Simulation summary

## Ba2Nb2O7 (Cmc2_1, no. 36)
DFT (r2SCAN) results
mean phonon frequency (Ba): 105 cm-1
mean phonon frequency (Nb): 249 cm-1
mean phonon frequency (O): 404 cm-1

## BaSb3 (C2/m), electrons
HSE06 + SOC results
highest power factor over relaxation time (300 K): 7.3 ×10¹⁰ W/(m K² s)
highest power factor over relaxation time (600 K): 20 ×10¹⁰ W/(m K² s)
highest power factor over relaxation time (900 K): 32 ×10¹⁰ W/(m K² s)

## palladium(II) selenide (P4_2/m, no. 84)
r2SCAN + SOC results
remark: The undoped crystal's own electrons and holes change the coefficient by 10 μV/K or more up to 10²⁰ per cm³ at 300 K, up to 10²¹ at 600 K and up to 10²¹ at 900 K, and the second set's often at heavier doping and lower temperature too. Those values, of which some even have their sign reversed, hang on the overlap, and on giving electrons and holes the same relaxation time. r2SCAN can close a real gap. HSE06 gives these bands a gap of 0.29 eV
undoped Seebeck coefficient with scattering by density of states (300 K): -92 μV/K
undoped Seebeck coefficient with scattering by density of states (600 K): -71 μV/K
undoped Seebeck coefficient with scattering by density of states (900 K): -57 μV/K

## Ag3NSeO3 (R3c, no. 161)
hybrid DFT (HSE06) results
electronic permittivity: 4.43
refractive index: 2.11
birefringence: 0.043
reflectance below the gap: 0.127
electronic polarisability: 15.2 Å³ per formula unit

## Ca2ZnIrO6 (C2/m, no. 12)
r2SCAN and HSE06 results
strongest infrared line: 604 cm-1
strongest infrared line's intensity: 1889 km/mol
total infrared intensity: 10897 km/mol
highest polar longitudinal frequency: 765 cm-1

## Mg6Se5S (C2/m, no. 12), T = 300 K
DFT (r2SCAN) results
lattice thermal conductivity (a): 5.3 W/(m K)
lattice thermal conductivity (b): 4.1 W/(m K)
lattice thermal conductivity (c): 5.1 W/(m K)

## SrTeO3·H2O (P21/c), electrons
r2SCAN + SOC results
highest power factor over relaxation time (300 K): 6.0 ×10¹⁰ W/(m K² s)
highest power factor over relaxation time (600 K): 12 ×10¹⁰ W/(m K² s)
highest power factor over relaxation time (900 K): 14 ×10¹⁰ W/(m K² s)

## Heusler Ru2VGa, electron transport
HSE06 + SOC results
Seebeck coefficient at 900 K (doping 1e+18 per cm³): 14 μV/K
Seebeck coefficient at 900 K (doping 1e+19 per cm³): 5 μV/K
Seebeck coefficient at 900 K (doping 1e+20 per cm³): -72 μV/K
Seebeck coefficient at 900 K (doping 1e+21 per cm³): -100 μV/K

## Au2AsP2 (C2/m, no. 12), hole carriers
HSE06 + SOC results
Seebeck coefficient at 600 K (doping 1e+18 per cm³): -25 μV/K
Seebeck coefficient at 600 K (doping 1e+19 per cm³): 23 μV/K
Seebeck coefficient at 600 K (doping 1e+20 per cm³): 136 μV/K
Seebeck coefficient at 600 K (doping 1e+21 per cm³): 49 μV/K

## CdBeS2 (Pmc2_1, no. 26), T = 600 K
DFT (r2SCAN) results
lattice thermal conductivity: 4.8 W/(m K)
isotopically pure lattice thermal conductivity: 4.8 W/(m K)
lattice thermal conductivity in 100 nm grains: 2.8 W/(m K)
lattice thermal diffusivity: 2.3 mm²/s
isochoric heat capacity: 2.06 MJ/(m³ K)
heat capacity weighted anharmonic linewidth percent of frequency: 3.0

## MgHfWO6 (P42nm)
DFT (r2SCAN) results
remark: signs depend on the cell's orientation
second-harmonic coefficient (d33): 2.68 pm/V
second-harmonic coefficient (d31): 0.34 pm/V

## MnGe2F6 (P2_1/c, no. 14)
r2SCAN+U results
isochoric specific heat at 298 K: 0.623 J/(g K)